DFT results

crystal & symmetry & case & theory & remark & axial hyperfine parameter b for ¹⁸³W (with A∥ = a + 2b) [MHz] \\
\hline
HfZrO$_{4}$ & Pc & vacancy–tungsten complex (V$_{Hf}$–W$_{Hf}$), polar orthorhombic phase, Hf and Zr in alternate (001) planes, charge -1, spin 1/2, about C1 symmetry, nucleus: W with 7 O at 1.74 to 2.30 Å, part of the defect, 3.67 Å from the atom with the most spin & r2SCAN on HSE06 geometries & transition-metal guests' couplings missed their lab check; this charge is never the stable one; the isotropic part lacks core polarization; in a test radical the isotropic part was over 25% off the all-electron value & -0.05 \\